Computed values

1. O3V (100) (C2/m), terminated by O over O, from the bulk band edges: HSE06 ionization potential 8.10 eV
2. pyrochlore Hf2La2O7, vacancy on the oxygen sublattice, 48f (0.42, 0.12, 0.12): r2SCAN with HSE06 band edges (remark: further charges may be stable) emission linewidth at 300 K for hole capture by the +1 charge state 0.64 eV
3. BaMg2P2 (P-3m1), neutral vacancy on the barium sublattice, barium-rich environment: r2SCAN+rVV10 unrelaxed defect formation energy 6.06 eV, total magnetic moment change ΔM 0.0 μ_B
4. GaInO4Zn (P2/m), vacancy on the gallium sublattice, ordered alloy phase: r²SCAN (remark: v_Ga can rearrange into a lower defect) metastable double acceptor level (1-/2-) above E_v 0.66 eV, metastable triple acceptor level (2-/3-) above E_v 0.99 eV